We ran r2SCAN meta-GGA on NbMnGaC [P$\bar{3}$m1, no. 164] and found that its volume-normalised absorption cross-section of a small spherical particle in water over 400–700 nm is 11 μm²/μm³ and its volume-normalised absorption cross-section of a small spherical particle in water over 700–1350 nm is 4.5 μm²/μm³.